DFT results

* Ti5Sn, (100) film, about 8 Å thick: HISS DOS within ~0.2 eV of EF 0.472 states/eV per atom
* Hf2Zr2NbN5(110) surface in #107, thickness t = 6.7 Å: r2SCAN+SOC DOS within ~0.2 eV of EF 0.279 states/eV per atom